Simulation summary

Ag4Pt2InAl in P-6m2 by PET-OMAD-S (machine-learned potential) → shear modulus (Hill average) 27.30 GPa, Young's modulus (Hill average) 76.25 GPa, elastic constant C11 183.0 GPa, elastic constant C12 131.7 GPa, elastic constant C13 75.06 GPa, elastic constant C33 184.5 GPa
Ti2N in P-3m1, trigonal by PET-OMat-S (machine-learned potential) (remark: doubtful: the cell is unstable against strain in DFT) → shear modulus (Hill average) 61.13 GPa, Young's modulus (Hill average) 162.9 GPa, elastic constant C11 327.4 GPa, elastic constant C12 79.97 GPa, elastic constant C13 79.28 GPa, elastic constant C33 325.4 GPa
MgCdZnO3 in Imm2, orthorhombic by PET-MAD-S 1.6 (machine-learned potential) → shear modulus (Hill average) 30.40 GPa, Young's modulus (Hill average) 84.31 GPa, Poisson's ratio (Hill average) 0.387, longitudinal speed of sound in a polycrystal 5.590 km/s, transverse speed of sound in a polycrystal 2.403 km/s, elastic Debye temperature 342.5 K
RuW3O8 in Immm by PET-OMAD-S (machine-learned potential) → shear modulus (Hill average) 103.3 GPa, Young's modulus (Hill average) 274.7 GPa, highest zone-centre vibration of the computed cell 830.8 cm⁻¹, Poisson's ratio (Hill average) 0.329, longitudinal speed of sound in a polycrystal 6.401 km/s, transverse speed of sound in a polycrystal 3.232 km/s
MgSiPAs in I212121, orthorhombic by PET-MAD-S 1.6 (machine-learned potential) → shear modulus (Hill average) 33.87 GPa, Young's modulus (Hill average) 86.80 GPa, Poisson's ratio (Hill average) 0.281, longitudinal speed of sound in a polycrystal 6.127 km/s, transverse speed of sound in a polycrystal 3.380 km/s, elastic Debye temperature 399.2 K
ScTiCu4GaAl in P4/mmm, tetragonal by PET-OMAD-S (machine-learned potential) → shear modulus (Hill average) 43.29 GPa, Young's modulus (Hill average) 115.7 GPa, elastic constant C11 200.4 GPa, elastic constant C12 47.19 GPa, elastic constant C13 104.8 GPa, elastic constant C33 144.5 GPa
chalcopyrite CdSiAs2 by PBEsol → shear modulus (Hill average) 32.22 GPa, Young's modulus (Hill average) 83.39 GPa, elastic constant C11 100.6 GPa, elastic constant C12 50.95 GPa, elastic constant C13 54.45 GPa, elastic constant C33 86.90 GPa
Sr2TiPbO6 in Fm-3m, cubic by PBEsol → shear modulus (Hill average) 72.63 GPa, Young's modulus (Hill average) 188.2 GPa, elastic constant C11 286.0 GPa, elastic constant C12 86.83 GPa, elastic constant C44 58.68 GPa
Ba2Cu2HfSe3S2 in C2/m, monoclinic by MACE-MPA-0 (machine-learned potential) → shear modulus (Hill average) 21.83 GPa, Young's modulus (Hill average) 56.63 GPa, highest zone-centre vibration of the computed cell 263.1 cm⁻¹, energy of mixing from Ba2Cu2HfS5 and Ba2Cu2HfSe5 in the C2/m structure 4.236 meV/atom, Poisson's ratio (Hill average) 0.297, longitudinal speed of sound in a polycrystal 3.572 km/s
Ca2LaNbO6 in C2/m, monoclinic by SevenNet-0 (machine-learned potential) → shear modulus (Hill average) 47.37 GPa, Young's modulus (Hill average) 125.7 GPa, Poisson's ratio (Hill average) 0.326, longitudinal speed of sound in a polycrystal 6.308 km/s, transverse speed of sound in a polycrystal 3.202 km/s, elastic Debye temperature 436.6 K
Ir5Co3 in P4/mmm, tetragonal by SevenNet-l3i5 (machine-learned potential) → shear modulus (Hill average) 120.3 GPa, Young's modulus (Hill average) 314.5 GPa, elastic constant C11 453.7 GPa, elastic constant C12 117.6 GPa, elastic constant C13 245.0 GPa, elastic constant C33 327.9 GPa
ScAgCuZn in F-43m, cubic by PET-MAD-S 1.6 (machine-learned potential) → shear modulus (Hill average) 19.69 GPa, Young's modulus (Hill average) 55.17 GPa, elastic constant C11 102.2 GPa, elastic constant C12 87.76 GPa, elastic constant C44 37.49 GPa, Poisson's ratio (Hill average) 0.401
V3WSi2C2 in P3m1 by PET-OMat-S (machine-learned potential) → shear modulus (Hill average) 118.2 GPa, Young's modulus (Hill average) 298.3 GPa, elastic constant C11 330.0 GPa, elastic constant C12 119.1 GPa, elastic constant C13 161.7 GPa, elastic constant C33 335.1 GPa
Mg3Ti2Ru in P4/mmm by PET-OMat-S (machine-learned potential) → shear modulus (Hill average) 26.60 GPa, Young's modulus (Hill average) 70.18 GPa, elastic constant C11 164.7 GPa, elastic constant C12 19.90 GPa, elastic constant C13 53.58 GPa, elastic constant C33 58.68 GPa
CdInPTe in R3m, rhombohedral by PET-OMAD-S (machine-learned potential) → shear modulus (Hill average) 21.23 GPa, Young's modulus (Hill average) 55.87 GPa, elastic constant C11 82.57 GPa, elastic constant C12 34.92 GPa, elastic constant C13 30.77 GPa, elastic constant C33 97.93 GPa
CsRbHOBr in Cm, monoclinic by PBEsol → shear modulus (Hill average) 5.93 GPa, Young's modulus (Hill average) 15.63 GPa, Poisson's ratio (Hill average) 0.319, longitudinal speed of sound in a polycrystal 2.441 km/s, transverse speed of sound in a polycrystal 1.259 km/s, elastic Debye temperature 138.2 K